DFT results

non-crystalline Ga-Zn oxide of metal composition Ga:Zn = 1:2, O atom (bonded to 1 Ga and 2 Zn; 3.70 Å from the defect) at an O vacancy (charge +2; the missing O was bonded to 1 Ga and 3 Zn; nearest metals Ga at 2.1 Å, Zn at 2.4 Å, Zn at 2.4 Å, Zn at 2.6 Å and Zn at 3.3 Å) by LAK on r2SCAN geometries (remark: such values missed their lab check; a learned potential made the glass; includes a lasting rearrangement of the glass) → ¹⁷O quadrupole coupling C_Q (eQV_zz/h) 4.56 MHz
non-crystalline Ga-Zn oxide of metal composition Ga:Zn = 2:1, O atom (bonded to 1 Ga and 2 Zn; to 1 Ga and 3 Zn without the defect; 2.82 Å from the defect) at an O vacancy holding two H (charge +2; as one H on metal and a hydroxyl; the missing O was bonded to 2 Ga and 1 Zn; nearest metals Zn at 1.7 Å, Ga at 1.8 Å, Ga at 3.1 Å, Ga at 3.3 Å and Ga at 3.3 Å) by HSE06 on r2SCAN geometries (remark: such values missed their lab check; a learned potential made the glass; includes a lasting rearrangement of the glass) → ¹⁷O quadrupole coupling C_Q (eQV_zz/h) 4.71 MHz
amorphous In-Ga oxide (In:Ga = 1:5), O atom (bonded to 3 Ga at 1.85 to 2.10 Å) (the lower in coupling of 2 such), defect-free, quenched sample 6 by r2SCAN with semicore states (remark: such values missed their lab check; a learned potential made the glass) → ¹⁷O quadrupole coupling C_Q (eQV_zz/h) 4.30 MHz
non-crystalline In-Zn oxide of metal composition In:Zn = 1:3, O atom (bonded to 1 In and 3 Zn; 3.36 Å from the defect) at interstitial H (charge +1; as a hydroxyl; nearest metals Zn at 2.4 Å, Zn at 2.4 Å, Zn at 2.6 Å, In at 2.6 Å and In at 2.9 Å) by LAK on r2SCAN geometries (remark: such values missed their lab check; a learned potential made the glass) → ¹⁷O quadrupole coupling C_Q (eQV_zz/h) -1.33 MHz
non-crystalline Ga-Zn oxide of metal composition Ga:Zn = 5:1, O atom (bonded to 1 Ga and 2 Zn; 3.21 Å from the defect) at an O vacancy (charge 0; the missing O was bonded to 3 Ga; nearest metals Ga at 1.5 Å, Ga at 1.8 Å, Ga at 2.4 Å, Zn at 3.2 Å and Ga at 3.5 Å) by LAK on r2SCAN geometries (remark: such values missed their lab check; a learned potential made the glass) → ¹⁷O quadrupole coupling C_Q (eQV_zz/h) 5.53 MHz
amorphous In-Ga-Zn oxide (In:Ga:Zn = 1:2:1), O atom (bonded to 1 In and 2 Ga at 1.81 to 2.35 Å), defect-free, quenched sample 5 by r2SCAN with semicore states (remark: such values missed their lab check; a learned potential made the glass; the sign means little, as η is near 1) → ¹⁷O quadrupole coupling C_Q (eQV_zz/h) -5.00 MHz
a-InGaZnO4, O atom (bonded to 3 In and 1 Zn; 2.77 Å from the defect) at an O vacancy (charge +2; the missing O was bonded to 1 In and 2 Zn; nearest metals Zn at 2.0 Å, In at 2.2 Å, Zn at 2.4 Å, Ga at 2.7 Å and Ga at 2.7 Å) by DFT-r2SCAN (remark: such values missed their lab check; a learned potential made the glass) → ¹⁷O quadrupole coupling C_Q (eQV_zz/h) 3.84 MHz, EFG asymmetry parameter η 0.78
a-InGaZnO (In:Ga:Zn = 1:4:1), O atom (bonded to 1 In, 1 Ga and 1 Zn at 1.81 to 2.05 Å), pristine structure from quench run 7 by r2SCAN with semicore states (remark: such values missed their lab check; a learned potential made the glass) → ¹⁷O quadrupole coupling C_Q (eQV_zz/h) 5.57 MHz